Simulation summary

In the lab, ZrSe2 (P-3m1) shows a density of 5.47 g/cm³. With r2SCAN, we obtain for zirconium diselenide (space group P2_1/m) a shear modulus of 31.8 GPa, a Young's modulus of 82.2 GPa, a Poisson ratio of 0.29, a density of 5.84 g/cm³, a hydrostatic bulk modulus of 65.0 GPa and a universal anisotropy index of 0.95.

Calculations on Sc3ZrPd4 (space group R-3m) with r2SCAN yield a shear modulus of 37.8 GPa, a Young's modulus of 103 GPa, a Poisson ratio of 0.36, a density of 7.45 g/cm³, a hydrostatic bulk modulus of 121 GPa and a universal anisotropy index of 0.04.

Calculations on HfTiSbAs (space group P-3m1) with r2SCAN yield a shear modulus of 63.9 GPa, a Young's modulus of 162 GPa, a Poisson ratio of 0.27, a density of 8.60 g/cm³, a hydrostatic bulk modulus of 115 GPa and a universal anisotropy index of 1.1.

With r²SCAN+rVV10, we obtain for C10H10Ag3N3O12S2 (space group Pc) a shear modulus of 9.5 GPa, a Young's modulus of 25.7 GPa, a Poisson ratio of 0.35, a density of 2.96 g/cm³, a hydrostatic bulk modulus of 25.2 GPa and a universal anisotropy index of 1.6.

Calculations on Ba2La4As3N2 (space group I4/mmm) with r²SCAN+rVV10 yield a shear modulus of 29.1 GPa, a Young's modulus of 75.1 GPa, a Poisson ratio of 0.29, a density of 5.84 g/cm³, a hydrostatic bulk modulus of 59.2 GPa and a universal anisotropy index of 0.79.

With r²SCAN+rVV10, we obtain for EuMg2Bi2 (space group P-3m1) a shear modulus of 27.1 GPa, a Young's modulus of 66.1 GPa, a Poisson ratio of 0.22, a density of 6.67 g/cm³, a hydrostatic bulk modulus of 39.4 GPa and a universal anisotropy index of 0.28.

With r2SCAN, we obtain for Zr2NiSi (space group P21/m) a shear modulus of 66.5 GPa, a Young's modulus of 173 GPa, a Poisson ratio of 0.30, a density of 6.40 g/cm³, a hydrostatic bulk modulus of 143 GPa and a universal anisotropy index of 1.2.

Calculations on Rb2NaNbS4 (space group P-1) with r²SCAN+rVV10 yield a shear modulus of 10.6 GPa, a Young's modulus of 27.2 GPa, a Poisson ratio of 0.28, a density of 2.93 g/cm³, a hydrostatic bulk modulus of 20.3 GPa and a universal anisotropy index of 0.76.

Calculations on Sc2SbO (space group Pmmn) with r2SCAN yield a shear modulus of 33.1 GPa, a Young's modulus of 89.8 GPa, a Poisson ratio of 0.36, a density of 5.24 g/cm³, a hydrostatic bulk modulus of 102 GPa and a universal anisotropy index of 10.

Calculations on Nb2W3Mo3 (space group Immm) with r2SCAN yield a shear modulus of 117 GPa, a Young's modulus of 306 GPa, a Poisson ratio of 0.31, a density of 13.1 g/cm³, a hydrostatic bulk modulus of 263 GPa and a universal anisotropy index of 0.22.

With r2SCAN, we obtain for TiMnFe2Ir2Al2 (space group C2) a shear modulus of 73.0 GPa, a Young's modulus of 191 GPa, a Poisson ratio of 0.31, a density of 10.1 g/cm³, a hydrostatic bulk modulus of 163 GPa and a universal anisotropy index of 4.9.

With r2SCAN, we obtain for FeCo6Si3 (space group P2_1/m) a shear modulus of 105 GPa, a Young's modulus of 274 GPa, a Poisson ratio of 0.31, a density of 7.67 g/cm³, a hydrostatic bulk modulus of 235 GPa and a universal anisotropy index of 0.78.

Calculations on BaAg2SnSe3S (space group P1) with r²SCAN+rVV10 yield a shear modulus of 15.5 GPa, a Young's modulus of 40.8 GPa, a Poisson ratio of 0.32, a density of 5.69 g/cm³, a hydrostatic bulk modulus of 35.3 GPa and a universal anisotropy index of 0.57.

Calculations on NiPtTaO6 (space group P4_2nm) with r²SCAN+U yield a shear modulus of 79.0 GPa, a Young's modulus of 210 GPa, a Poisson ratio of 0.33, a density of 8.89 g/cm³, a hydrostatic bulk modulus of 203 GPa and a universal anisotropy index of 2.0.

With r2SCAN, we obtain for BiTa2O6F (space group Imma) a shear modulus of 90.0 GPa, a Young's modulus of 224 GPa, a Poisson ratio of 0.24, a density of 7.97 g/cm³, a hydrostatic bulk modulus of 144 GPa and a universal anisotropy index of 0.17.

Calculations on Sr4(CN2)N2 (space group Pnma) with r2SCAN yield a shear modulus of 20.8 GPa, a Young's modulus of 54.9 GPa, a Poisson ratio of 0.32, a density of 4.12 g/cm³, a hydrostatic bulk modulus of 46.1 GPa and a universal anisotropy index of 1.1.